Ce1 Co2 La1 Si2 (space group P4mm) was studied in PBEsol (remark: doubtful), where its average DOS within approximately ±0.2 eV of the Fermi level equals 1.283 states/eV per atom and its spin polarisation in the vicinity of the Fermi level equals 73.09 %. Within PBEsol, Pt2PdNiSi4 (space group Pm) (-2% biaxial strain in the (100) plane) is found to have an average DOS within approximately ±0.2 eV of the Fermi level of 0.259 states/eV per atom, an energy relative to the unstrained structure of 9.936 meV atom⁻¹ and an avg. in-plane stress (+ = tension) of -5.583 GPa. RhCo (space group P-6m2) (+3% biaxial strain in the (0001) plane, other dimensions held) was studied in PBEsol, where its average DOS within approximately ±0.2 eV of the Fermi level equals 1.149 states/eV per atom, its ⟨vF⟩ equals 3.417 10⁵ m/s, its spin polarisation in the vicinity of the Fermi level equals -14.95 %, its largest local spin magnetic moment μ_spin equals 1.998 μB, its energy relative to the unstrained structure equals 37.40 meV atom⁻¹ and its avg. in-plane stress (+ = tension) equals 15.09 GPa. δ′-dititanium nitride ((100) biaxial strain, ε = -1.5%) was studied in PBE, where its average DOS within approximately ±0.2 eV of the Fermi level equals 0.444 states/eV per atom, its energy relative to the unstrained structure equals 6.672 meV atom⁻¹ and its avg. in-plane stress (+ = tension) equals -5.587 GPa.